AgTe2Y (P-3m1)
functional: r2SCAN+rVV10
formation energy: -1.08 eV atom⁻¹

EuWO4Cl (P-1)
functional: r2SCAN meta-GGA
formation energy: -2.59 eV atom⁻¹

F6InLiTl2 (Fm-3m)
functional: HSE06 hybrid DFT
formation energy: -2.41 eV atom⁻¹

K2MgCoF6 (Fm-3m)
functional: r2SCAN meta-GGA
formation energy: -3.10 eV atom⁻¹